{"formula": "EuZn", "sg": "Pnma, no. 62", "case": "lattice fixed to that of EuAg", "xc": "DFT-PBEsol", "density of states within about 0.4 eV of the Fermi level [states/eV per atom]": 2.569, "spin polarisation near the Fermi level [%]": 73.35, "shear modulus (Hill average) [GPa]": 10.58, "Young's modulus (Hill average) [GPa]": 28.13, "largest spin moment on one atom [μB]": 6.873, "Poisson's ratio (Hill average)": 0.329}
{"formula": "Al4NP2Sb", "sg": "P1", "xc": "AM05", "density of states within about 0.4 eV of the Fermi level [states/eV per atom]": 0.137}
{"formula": "Ag12CuIn3", "sg": "P4/mmm, no. 123", "xc": "N12", "density of states within about 0.4 eV of the Fermi level [states/eV per atom]": 0.304}
{"formula": "Ti5Cu6Al", "sg": "Immm, no. 71", "case": "under biaxial strain of -0.8% in the (010) plane", "xc": "DFT-PBEsol", "density of states within about 0.4 eV of the Fermi level [states/eV per atom]": 0.940, "spin polarisation near the Fermi level [%]": 6.36, "largest spin moment on one atom [μB]": 0.730, "energy relative to the unstrained cell [meV/atom]": 0.681, "mean in-plane stress, positive in tension [GPa]": -0.835}
{"formula": "HfPd6Al", "sg": "Amm2", "xc": "DFT (LDA)", "density of states within about 0.4 eV of the Fermi level [states/eV per atom]": 0.512}
{"formula": "Cu3AgAl3", "sg": "P1", "case": "P1 order with 50% unlike pairs", "xc": "r2SCAN+SOC", "density of states within about 0.4 eV of the Fermi level [states/eV per atom]": 0.265}
{"formula": "Ge3Sc2Se3Te3", "sg": "R3m, no. 160", "case": "pressurized to 4 GPa", "xc": "rev-vdW-DF2", "density of states within about 0.4 eV of the Fermi level [states/eV per atom]": 0.258}
{"formula": "TaNi2Mo8", "sg": "C2/m", "xc": "r2SCAN+rVV10", "density of states within about 0.4 eV of the Fermi level [states/eV per atom]": 0.922}
{"formula": "ScCo2C", "sg": "P6222", "xc": "rMS-RPBEl", "density of states within about 0.4 eV of the Fermi level [states/eV per atom]": 0.825}
{"formula": "Sn3SSe3Te2", "sg": "P3m1, no. 156", "case": "P3m1 ordering, 25% unlike pairs", "xc": "HSE06+D3(BJ)", "density of states within about 0.4 eV of the Fermi level [states/eV per atom]": 0.147}
{"formula": "silver gallium ditelluride", "sg": "Amm2, no. 38", "case": "uniaxial strain ε = -0.8% along [010]", "xc": "DFT-PBEsol", "density of states within about 0.4 eV of the Fermi level [states/eV per atom]": 0.264, "energy relative to the unstrained cell [meV/atom]": 0.187, "uniaxial stress, positive in tension [GPa]": -0.266}
{"formula": "Ru3Ir2Co7", "sg": "P3m1, no. 156", "xc": "DFT-r2SCAN", "density of states within about 0.4 eV of the Fermi level [states/eV per atom]": 0.992, "spin polarisation near the Fermi level [%]": -24.15, "largest spin moment on one atom [μB]": 1.995}
{"formula": "CrAu3", "sg": "I4/mmm", "xc": "DFT-HSE06", "density of states within about 0.4 eV of the Fermi level [states/eV per atom]": 0.205, "largest spin moment on one atom [μB]": 4.101}
{"formula": "LuScSe2", "sg": "P-3m1, no. 164", "xc": "rMS-RPBEl", "density of states within about 0.4 eV of the Fermi level [states/eV per atom]": 0.418}
{"formula": "NiHf", "sg": "P31m, no. 157", "xc": "DFT-r2SCAN", "density of states within about 0.4 eV of the Fermi level [states/eV per atom]": 0.819}
{"formula": "MgTi2O4", "sg": "Cmcm", "case": "-1.5% biaxial strain in the (001) plane", "xc": "DFT-r2SCAN", "density of states within about 0.4 eV of the Fermi level [states/eV per atom]": 0.408, "energy relative to the unstrained cell [meV/atom]": 6.151, "mean in-plane stress, positive in tension [GPa]": -6.562}
{"formula": "NbPdSi", "sg": "Pnma, no. 62", "case": "+2.4% equibiaxial strain in (010), other strain components zero", "xc": "DFT-HSE06", "density of states within about 0.4 eV of the Fermi level [states/eV per atom]": 0.436, "energy relative to the unstrained cell [meV/atom]": 22.25, "mean in-plane stress, positive in tension [GPa]": 9.383}
{"formula": "WCr2PtC", "sg": "P4/mmm, no. 123", "case": "under biaxial strain of -0.5% in the (001) plane", "xc": "DFT-r2SCAN", "density of states within about 0.4 eV of the Fermi level [states/eV per atom]": 0.676, "largest spin moment on one atom [μB]": 1.832, "energy relative to the unstrained cell [meV/atom]": 1.013, "mean in-plane stress, positive in tension [GPa]": -2.676}
{"formula": "defect pyrochlore lead metastannate", "case": "pressurized to 6 GPa", "xc": "DFT-HSE06", "density of states within about 0.4 eV of the Fermi level [states/eV per atom]": 0.329}
{"formula": "SrAcFeO4", "sg": "I4mm", "case": "spins up-up-down", "xc": "DFT-PBEsol", "density of states within about 0.4 eV of the Fermi level [states/eV per atom]": 0.381, "spin polarisation near the Fermi level [%]": -12.65, "largest spin moment on one atom [μB]": 3.569, "energy relative to the parallel start [meV per Fe atom]": 84.44}
{"formula": "Ti3VSe8", "sg": "P-3m1, no. 164", "xc": "rev-vdW-DF2", "density of states within about 0.4 eV of the Fermi level [states/eV per atom]": 0.493, "spin polarisation near the Fermi level [%]": 19.79, "largest spin moment on one atom [μB]": 1.034}
{"formula": "TaNb2MoS8", "sg": "Pmm2", "case": "at 1 GPa", "xc": "GFN1-xTB (tight binding)", "remark": "doubtful: this method may have relaxed the cell to another structure than the given one", "density of states within about 0.4 eV of the Fermi level [states/eV per atom]": 0.683}
{"formula": "VF3", "sg": "Pm-3m", "case": "spins up-down-up-down", "xc": "DFT-r2SCAN", "density of states within about 0.4 eV of the Fermi level [states/eV per atom]": 0.650, "largest spin moment on one atom [μB]": 1.511, "energy relative to the parallel start [meV per V atom]": 45.48}
{"formula": "InB7P6As2", "sg": "P3m1, no. 156", "xc": "PBEsol+D3(BJ)", "density of states within about 0.4 eV of the Fermi level [states/eV per atom]": 0.113}
{"formula": "WV2MoSe8", "sg": "Cm, no. 8", "case": "-2.4% equibiaxial strain in (100), other strain components zero", "xc": "r2SCAN+D3(BJ)", "density of states within about 0.4 eV of the Fermi level [states/eV per atom]": 0.373, "energy relative to the unstrained cell [meV/atom]": 17.11, "mean in-plane stress, positive in tension [GPa]": -5.958}
{"formula": "NiRuAl3", "sg": "I4mm, no. 107", "xc": "DFT-r2SCAN", "density of states within about 0.4 eV of the Fermi level [states/eV per atom]": 0.277, "energy relative to the Cmmm order [meV/atom]": -47.93}
{"formula": "Ti2Co", "sg": "Fd-3m", "xc": "DFT-r2SCAN", "density of states within about 0.4 eV of the Fermi level [states/eV per atom]": 1.117}
{"formula": "Zr4HfAlN6", "sg": "C2/m", "case": "+0.5% biaxial strain in the (001) plane", "xc": "r2SCAN+SOC", "density of states within about 0.4 eV of the Fermi level [states/eV per atom]": 0.254}
{"formula": "Hf3Nb3Ru4Ir2", "sg": "P4/mmm, no. 123", "xc": "r2SCAN+rVV10", "density of states within about 0.4 eV of the Fermi level [states/eV per atom]": 0.910}
{"formula": "Cu2HgSnS4", "sg": "Aem2, no. 39", "xc": "BEEF-vdW", "density of states within about 0.4 eV of the Fermi level [states/eV per atom]": 0.228}
{"formula": "Ni5Ag3In4", "sg": "P3m1", "xc": "DFT-PBEsol", "density of states within about 0.4 eV of the Fermi level [states/eV per atom]": 0.606}
{"formula": "Ga2SbAs", "sg": "P-6m2", "case": "on the lattice of Al2SbAs", "xc": "BEEF-vdW", "density of states within about 0.4 eV of the Fermi level [states/eV per atom]": 0.443}